Formula & Space group & System & Theory & Remark & Result & experimental value \\
\hline
ordered Cd0.8Hg0.2S & Imm2, orthorhombic & (001)-plane biaxial strain: +1% & r2SCAN+rVV10 & - & hole eff. mass (directional harmonic avg.) 0.291 m_e; strain energy per atom 0.635 meV/atom; average of the two in-plane principal stresses (tension taken as positive) 0.400 GPa & - \\
LiBiTi2O6 & R3, rhombohedral & - & r2SCAN+SOC & - & hole eff. mass (directional harmonic avg.) 2.210 m_e & - \\
Ta2O5 & Cmmm, orthorhombic & +3% axial strain in the [100] direction & r²SCAN & - & hole eff. mass (directional harmonic avg.) 2.264 m_e & - \\
Ga2ScBN4 & P3m1, trigonal & - & rev-vdW-DF2 & - & hole eff. mass (directional harmonic avg.) 0.712 m_e & - \\
SnS2 & Fd-3m, cubic & +1.6% [111] uniaxial strain, lateral dimensions fixed & GGA-PBEsol & - & hole eff. mass (directional harmonic avg.) 0.832 m_e; strain energy per atom 1.474 meV/atom; longitudinal stress in uniaxial tension (+) or compression (−) 1.353 GPa & - \\
ordered In0.5Ga0.5AlO3 & Cm, monoclinic & -3% axial strain in the [100] direction & GGA-PBE & doubtful & hole eff. mass (directional harmonic avg.) 0.924 m_e & - \\
AlBN2 & R3m, rhombohedral & +2% biaxial strain parallel to (0001), zero out-of-plane strain & r²SCAN & doubtful & hole eff. mass (directional harmonic avg.) 0.634 m_e & - \\
delafossite CuTaN2 & R-3m & -3% uniaxial strain along [1-100] & GGA-PBE & - & hole eff. mass (directional harmonic avg.) 0.323 m_e; strain energy per atom 11.73 meV/atom; longitudinal stress in uniaxial tension (+) or compression (−) -9.815 GPa & - \\
brannerite-type ZnV2O6 & - & -2.4% axial strain in the [010] direction & LDA & - & hole eff. mass (directional harmonic avg.) 1.123 m_e; strain energy per atom 3.763 meV/atom; longitudinal stress in uniaxial tension (+) or compression (−) -4.665 GPa & - \\
Ca6Sb3Br2Cl & P31m, trigonal & - & GGA-PBEsol & doubtful & hole eff. mass (directional harmonic avg.) 0.792 m_e & - \\
GeSi2N4 & P21/m & -1% biaxial strain in the (001) plane & GGA-PBEsol & - & hole eff. mass (directional harmonic avg.) 1.171 m_e & - \\
GaVC2 & Cm, monoclinic & (001)-plane biaxial strain: +3% & GGA-PBEsol & doubtful & hole eff. mass (directional harmonic avg.) 1.428 m_e & - \\
Cs2CuBiBr6 & Fm-3m & - & r²SCAN & - & hole eff. mass (directional harmonic avg.) 0.438 m_e & - \\
ordered Al0.5Ga0.5P & P3m1, trigonal & - & PBE+D3(BJ) & - & hole eff. mass (directional harmonic avg.) 0.311 m_e & - \\
Sn5CdO6 & Cm, monoclinic & - & r²SCAN & doubtful & hole eff. mass (directional harmonic avg.) 1.455 m_e & - \\
YNbO4 & P2/c, monoclinic & - & RPBE & - & hole eff. mass (directional harmonic avg.) 1.855 m_e & - \\
ordered Ge2Sn0.5Si0.5N4 & R3m, rhombohedral & +1% biaxial strain parallel to (0001), zero out-of-plane strain & revPBE & - & hole eff. mass (directional harmonic avg.) 0.757 m_e; strain energy per atom 3.483 meV/atom; average of the two in-plane principal stresses (tension taken as positive) 5.125 GPa & - \\
ordered Ge0.5Si0.5O2 & P-6m2, hexagonal & - & LAK & doubtful & hole eff. mass (directional harmonic avg.) 1.888 m_e & - \\
TiO2 & P3121, trigonal & +1% axial strain in the [0001] direction & GFN1-xTB (tight binding) & - & hole eff. mass (directional harmonic avg.) 2.632 m_e; strain energy per atom 0.239 meV/atom; longitudinal stress in uniaxial tension (+) or compression (−) 0.446 GPa & unstrained TiO2 (anatase, I41/amd): hole mass 0.8 m_e \\
ordered CuIn0.5Ga0.5O2 & C2/m, monoclinic & at p = 5 GPa & r²SCAN & doubtful & hole eff. mass (directional harmonic avg.) 2.842 m_e & - \\
In3GaO6 & R3 & -2.4% biaxial strain in the (0001) plane, other dimensions held & GGA-PBE & doubtful & hole eff. mass (directional harmonic avg.) 1.553 m_e & - \\
ordered ScTa0.5Nb0.5O4 & I-4, tetragonal & (001)-plane biaxial strain: -3% & GGA-PBEsol & doubtful & hole eff. mass (directional harmonic avg.) 1.518 m_e & - \\
thortveitite-type Mg2As2O7 & - & - & PBE+D3(BJ) & - & hole eff. mass (directional harmonic avg.) 1.386 m_e & - \\
WSeTe & - & 2D form, uniaxial strain of +2% in the sheet plane, transverse to the shortest primitive vector, no Poisson relaxation & GLLB-SC & - & hole eff. mass (directional harmonic avg.) 0.413 m_e & - \\
Cs2SnSe3 & C2/m, monoclinic & - & GGA-PBEsol & doubtful & hole eff. mass (directional harmonic avg.) 1.414 m_e & - \\
KAg2PS4 & I-42m, tetragonal & at p = 4 GPa & GGA-PBEsol & - & hole eff. mass (directional harmonic avg.) 0.405 m_e & - \\
Cs4WSeO6 & P3, trigonal & - & GGA-PBE & - & hole eff. mass (directional harmonic avg.) 1.866 m_e & - \\
Cs2ClBr & C2/m & +1.6% biaxial strain in the (001) plane, other dimensions held & GGA-PBE & doubtful & hole eff. mass (directional harmonic avg.) 2.610 m_e & - \\
AgLiTa2O6 & Cmmm & at 2 GPa & vdW-DF & - & hole eff. mass (directional harmonic avg.) 0.895 m_e & - \\
CSiO4 & P21, monoclinic & - & r²SCAN & doubtful & hole eff. mass (directional harmonic avg.) 2.671 m_e & - \\
MgGeSb2 & Pna21 & -1% biaxial strain in the (001) plane & GGA-PBE & - & hole eff. mass (directional harmonic avg.) 0.104 m_e & - \\
Ga4Al2P3Sb3 & P-4m2, tetragonal & -1.2% axial strain in the [110] direction & GGA-PBE & doubtful: the gap is so narrow that the bands may be inverted & hole eff. mass (directional harmonic avg.) 0.091 m_e & - \\